* hexagonal PdPtFe6 [P-6m2, hexagonal]: EAM (force field) lowest optical phonon at the zone centre (negative if imaginary) 75.09 cm⁻¹
* orthorhombic C8H4Cr2Se8P2 [Cmce, orthorhombic]: r2SCAN+rVV10 formation energy 0.7 eV/atom
* monoclinic Ag2CdSnTeS2Se [Cm, monoclinic], -1.2% uniaxial deformation along [010]: PET-MAD-S 1.6+D3(BJ) (machine-learned potential) volume 27 Å³/atom
* tetragonal Co2FeB2 [P4/mbm, tetragonal]: LAK (remark: doubtful: it relaxed to a cell whose proportions differ from the given one's by over 8%) net magnetic moment 1.2 μB/atom
* pyrite-type SiN2, +2.4% biaxial strain parallel to (001): mBJ (remark: doubtful) hole mass (harmonic mean over directions) 0.729 m_e
* tetragonal FeCo2Cd [P4/mmm, tetragonal]: rMS-RPBEl (remark: doubtful: it includes the strain energy of another functional's geometry) formation energy 0.2 eV/atom
* monoclinic TiSi2O6 [C2, monoclinic], under +1.8% shear between [001] and [010]: rSCAN theoretical smallest direct gap 4.810 eV
* orthorhombic W3C [Pnma, orthorhombic]: HSE06 formation energy 0.2 eV/atom